Simulation summary

Compound, Space group, System, Method, Result
monoclinic HfO2, P21/c, Ca on Hf's site next to interstitial Cu, HSE, net spin moment (charge +2) 1 μB; net spin moment (charge +1) 0 μB; net spin moment (charge 0) 1 μB; net spin moment (charge -1) 0 μB; net spin moment (charge -3) 0 μB
β-silicon carbide, -, complex formed by B on the C site and a H interstitial, HSE, net spin moment (charge +1) 1 μB; net spin moment (charge 0) 0 μB
α-aluminum oxide, R-3c, complex formed by Ge on the Al site and Ti on the Al site, HSE, net spin moment (charge +2) 0 μB; net spin moment (charge +1) 1 μB; net spin moment (charge -1) 1 μB; net spin moment (charge -2) 2 μB; net spin moment (charge -4) 2 μB